First-principles data

4H-SiC (P63mc), Cu on Si's site, on the hexagonal site of Si, net spin 3 μB at charge 0 and 2 μB at charge -1 by DFT (r2SCAN) -> mass-weighted displacement ΔQ between charge states 0 and -1 0.74 amu^½ Å, largest atomic displacement between the 0 and -1 charge states 0.06 Å
layered hexagonal GaN co-doped with 4.17 cat% Mg and 4.17 cat% Zr, held flat, cell and ions relaxed to zero stress, single Ga44Mg2Zr2N48 SQS cell by r2SCAN+rVV10 -> average effective coordination number of Ga 3.6, mean bond length of gallium atoms 1.945 Å, average effective coordination number of Mg 4.2, mean bond length of magnesium atoms 2.078 Å, average effective coordination number of Zr 4.4, mean bond length of zirconium atoms 2.090 Å
CoI2(ads) on CoSi(100) with Co/Si termination by r2SCAN+rVV10//rev-vdW-DF2 (remark: the same calculation in rev-vdW-DF2 missed its lab check on binding energies; the slab's lower magnetic state isn't used) -> Gibbs adsorption energy within the harmonic approximation at 200 °C and 10 Pa -2.58 eV, Gibbs adsorption energy within the harmonic approximation at 300 °C and 10 Pa -2.29 eV, Gibbs adsorption energy within the harmonic approximation at 400 °C and 10 Pa -2.01 eV
CN adsorbed on the Ni (111) facet by rev-vdW-DF2 (remark: this method missed its lab check) -> formation energy w.r.t. CH4(g) + NH3(g) + H2(g) 2.12 eV
beta-gallium sesquioxide (C2/m), Mg-on-Ga substitution, charge +1, spin 1, on the Ga site with 6 O at a mean 2.00 Å, about C1 symmetry, nucleus: Mg with 6 O at 1.99 to 2.15 Å, part of the defect, 2.15 Å from the atom with the most spin by hybrid DFT (HSE06) (remark: the isotropic part lacks core polarization) -> ²⁵Mg isotropic hyperfine coupling constant 1.61 MHz, axial component b of the ²⁵Mg hyperfine tensor (A∥ = A_iso + 2b) 0.12 MHz
aqueous-phase Si-O bond-breaking reaction between the H2F3⁻ anion and Si(OH)3-OH, with 3 extra explicit water molecules and 1 M etchant, via an associative route by DLPNO-CCSD(T)/CBS//B3LYP-D4 plus ωB97M-V/SMD solvation (remark: this method missed its lab check; the change with temperature is unreliable) -> log10 of the Eyring rate constant per bond (s⁻¹) at 80 °C and 1 M etchant 4.4
splitting of adsorbed O2 into 2 adsorbed oxygen atoms on the iridium (111) surface carrying 2.9 CH2CHCH2 species per square nanometer, slab area 1.03 × 10⁻¹⁴ cm² per cell by optB88-vdW//rev-vdW-DF2 (remark: the same calculation in rev-vdW-DF2 missed its lab check on clean surfaces' barriers) -> reaction barrier measured from the adsorbed reactant 0.05 eV, Ea of the reverse step, with the products adsorbed apart as the reference 2.37 eV, ΔETS relative to the clean surface (gas-phase reference for both) -0.29 eV
bare W(110), tricarbonyl(trimethylenemethane)ruthenium adsorbed on a full inhibitor layer of (dimethylamino)trimethylsilane (bound by SiMe3(NMe2) → SiC5H14N* + ½ H2; 2.0 per nm²), less one molecule per cell,, 1.48 nm² cell by transition-state theory on rev-vdW-DF2//r2SCAN+rVV10 (remark: not checked against measurements; with estimated vibrations) -> molecular desorption activation energy from the local Arrhenius slope at 250 °C 4.90 eV, log10(k_des/s⁻¹) for molecular desorption at 150 °C -38.1, log10(k_des/s⁻¹) for molecular desorption at 250 °C -26.9, log10(k_des/s⁻¹) for molecular desorption at 350 °C -19.3
OH-terminated amorphous InGaZnO4 (6.9 OH/nm²), reaction O-Si(OEt)3* + H2O → O-Si(OH)(OEt)2* + EtOH (co-reactant's ligand exchange; following O-H* + Si(OEt)4 → O-Si(OEt)3* + EtOH; the grafted Si is bonded to one O of the surface), slab model with a 1.16 nm² lateral cell by transition-state theory on r2SCAN+rVV10 (remark: this method missed its lab check on barriers; one patch of a glass that a learned potential made; the barrier may be largely the molecule's release from another site) -> log10 of the gas-surface reaction rate in s⁻¹ per free site at a reactant gas pressure of 1 Torr and 200 °C -2.9, log10 of the gas-surface reaction rate in s⁻¹ per free site at a reactant gas pressure of 1 Torr and 300 °C -2.3, log10 of the gas-surface reaction rate in s⁻¹ per free site at a reactant gas pressure of 1 Torr and 400 °C -1.8, log10 of the rate constant in s⁻¹ from the adsorbed state at 100 °C -5.4, log10 of the rate constant in s⁻¹ from the adsorbed state at 200 °C -1.7, log10 of the rate constant in s⁻¹ from the adsorbed state at 300 °C 0.7
single Ru adatom on the Co(0001) surface whose outermost layer is one-quarter Mo by RPBE (remark: the same calculation in r2SCAN+rVV10 missed its lab check on metal adatoms; functionals disagree on its spin; the added element's arrangement is assumed) -> energy of adsorption from the free atom (negative for stable adsorption) -4.648 eV
hydroxylated monoclinic HfO2(-111), with 2.3 terminal OH and 2.3 bridging OH per nm², etch step *Hf + *OH + HI(g) → *Hf-I + H2O(g) (HI turning OH into H2O), 1.31 nm² cell by r2SCAN+rVV10 (remark: not checked against measurements) -> adsorption energy before reaction (negative if bound) -0.56 eV, reaction energy from the separated reactants to the separated products -0.43 eV, reaction energy from the separated reactants to the separated products, at the best site found -0.49 eV, energy of the adsorbed products relative to the separated reactants, before desorption -1.68 eV, desorption energy of the gaseous reaction product 1.25 eV
the gas-phase reaction Mo(OtBu)6 → Mo(OH)(OtBu)5 + Me2C=CH2 by r2SCAN-D4//PBE0-D3(BJ) (remark: not checked against measurements) -> enthalpy change of the reaction at 298 K 55.5 kJ/mol